CdHg4ZnS6 (010) surface [Cm], thickness t = 18.4 Å by DFT (r2SCAN) → calculated band-gap energy 0.88 eV
zircon-type lanthanum vanadate, lanthanum-site strontium, on 1 of 6 sublattice sites by DFT (r2SCAN) → energy of substitution 4.59 eV
Mg4CuPt23Ga4 [I4/mmm] by r2SCAN-L → N(E) within ~0.4 eV of EF 0.674 states/eV per atom
MnNi5Al2 [I4/mmm] by MGGAC → net magnetization 0.70 μB/atom